Within transition-state theory on optB88-vdW//r2SCAN+rVV10, bis(cyclopentadienyl)ruthenium adsorbed on a full inhibitor layer of butylphosphonic acid (bound by BuPO3H2 + OH* → PC4H10O3* + H2O; 3.4 per nm²), less one molecule per cell, on a-SiO$_{2}$ with a surface OH coverage of 4.1 per nm² (surface cell area 1.45 nm²) (remark: not checked against measurements; one patch of a glass that a learned potential made; the slab has a lower form; with estimated vibrations) is found to have a Arrhenius activation energy of molecular desorption (250 °C) of 1.15 eV, a log10 of the rate constant of molecular desorption in s⁻¹ (150 °C) of 2.5, a log10 of the rate constant of molecular desorption in s⁻¹ (250 °C) of 5.2 and a log10 of the rate constant of molecular desorption in s⁻¹ (350 °C) of 7.0.
Within r²SCAN, an O atom (bonded to 4 Zn; 3.68 Å from the defect) at interstitial H (charge -1; as a hydroxyl; nearest metals Zn at 2.4 Å, Zn at 2.5 Å, Zn at 2.6 Å, Zn at 2.6 Å and Zn at 2.7 Å) in amorphous indium-zinc oxide (1:3 In:Zn) (remark: not checked against measurements; a learned potential made the glass; it may ionize in a larger cell; metals trap two of the electrons, and in HSE06 such forms are almost never as stable as charge +1; without the cell's charged background, about 0.2 eV higher per unit of positive charge; with the core hole its sign may differ) is found to have an initial-state O 1s binding-energy shift (relative to its element's mean in the defect-free film) of -0.24 eV and an initial-state O 1s binding-energy shift (relative to the same atom without the defect) of -0.02 eV.
Within LC-ωPBE-D3(BJ)/SMD//B3LYP-D4, the aqueous reaction Si(NH$_{2}$)$_{2}$F-NHSiH$_{3}$ + HF$_{2}$⁻ (Si–N scission, SiN_x cluster model) (no further explicit waters, etchant at 1 mol/L, associative path) (remark: this method missed its lab check; probably overstates the barrier, as another protonated group would leave first; with so few waters the separated reactants lie too high, so the etchant seems too reactive; ωB97M-V's Si-N barriers are far below those from measured etch rates) is found to have a Gibbs energy barrier at 25 °C (largest rise from the reactants or any minimum reached first, even off the path) of 58.6 kJ/mol and a log10 of the Eyring rate per bond in s⁻¹ (25 °C, 1 mol/L of etchant) of 2.5.
Within r2SCAN+rVV10 with HSE06 band edges, interstitial hydrogen in rhombohedral Bi$_{2}$Te$_{3}$ (best-case growth conditions for incorporation, μ_H = -0.71 eV with the elemental standard state as zero) (remark: a lower state may be missing; not checked against measurements) is found to have a formation energy with Fermi level at valence band top (charge +1) of 1.16 eV, a formation energy with Fermi level at valence band top (charge -1) of 2.47 eV and a formation energy with Fermi level in mid gap of 1.58 eV.
Within PBEsol, tungsten at the Σ7 (321)[$\bar{1}$11] symmetric tilt grain boundary in body-centered cubic molybdenum (Γ = 1/0.93 atoms/nm²) (remark: the same calculation in r2SCAN missed its lab check) is found to have a segregation energy from a substitutional site in bulk Mo (negative if bound) (most stable site) of 0.03 eV.
A surface Ga atom (bonded to 4 O, and to O of the adsorbate; 1.9 Å below the adsorbate-free surface's top heavy atom) beside intact adsorbed Si(OEt)4 on pristine surface of amorphous InGaZnO$_{4}$ (adsorbate coverage of 0.86 per nm²) was studied in PBEsol ΔSCF on r2SCAN+rVV10 geometries (remark: its lab check passed, but had no case like this; one small patch, and a learned potential made the glass; its calibration, in a metal, may not carry over; at best metastable, as a reacted form is lower), where its core-level Ga 2p3/2 binding energy (from the vacuum level of the adsorbate-free surface, calibrated to one measured line) equals 1123.01 eV.
the polar Pca2₁ phase of HfO$_{2}$ doped with N on 6.25% of anion sites and compensated by vacancies on 3.12% of O sites (Hf$_{32}$O$_{58}$N$_{4}$ cell at its equilibrium lattice parameters) was studied in LDA, where its mean static permittivity (at fixed strain) equals 25.3, its static permittivity along the long axis a (at fixed strain) equals 20.3, its static permittivity along b (at fixed strain) equals 26.0 and its static permittivity along the polar axis c (at fixed strain) equals 29.8.
Within r²SCAN, a substitutional iron dopant in cubic Ir in Fm$\bar{3}$m (remark: not checked against measurements) is found to have a solution energy (against bulk Fe) of -0.36 eV.